r2SCAN on HSE06 geometries run on diamond cubic Si in Fd-3m, interstitial nitrogen atom, charge 0, spin 1/2, about Cs symmetry, nucleus: Si with 4 Si at 2.36 to 2.45 Å, 5.66 Å from the atom with the most spin (remark: the isotropic part lacks core polarization) finished: isotropic ²⁹Si hyperfine parameter A_iso = -94.3 MHz, ²⁹Si anisotropic hyperfine parameter b (with A∥ = a + 2b) = -6.68 MHz
r2SCAN on HSE06 geometries run on β-Si3N4, nitrogen on the silicon site, charge -2, spin 1/2, about C1 symmetry, nucleus: Si with 4 N at 1.73 to 1.78 Å, 2.76 Å from the atom with the most spin (remark: the isotropic part lacks core polarization) finished: isotropic ²⁹Si hyperfine parameter A_iso = -16.4 MHz, ²⁹Si anisotropic hyperfine parameter b (with A∥ = a + 2b) = -2.18 MHz
PBEsol on HSE06 geometries run on 4H-SiC, interstitial nitrogen atom complexed with an interstitial nitrogen atom, 4H polytype, charge +1, spin 1/2, about C1 symmetry, nucleus: Si with 2 N at 1.67 to 1.73 Å and 3 C at 1.79 to 2.24 Å, 1.67 Å from the atom with the most spin (remark: this charge is never the stable one; the isotropic part lacks core polarization) finished: isotropic ²⁹Si hyperfine parameter A_iso = 13.9 MHz, ²⁹Si anisotropic hyperfine parameter b (with A∥ = a + 2b) = -0.67 MHz
hybrid DFT (HSE06) run on alpha-quartz SiO2 in P3221, B on Si's site next to Ge on Si's site, charge 0, spin 1/2, about C1 symmetry, nucleus: Si with 4 O at 1.61 to 1.62 Å, 3.65 Å from the atom with the most spin (remark: the isotropic part lacks core polarization) finished: isotropic ²⁹Si hyperfine parameter A_iso = 0.97 MHz, ²⁹Si anisotropic hyperfine parameter b (with A∥ = a + 2b) = -0.31 MHz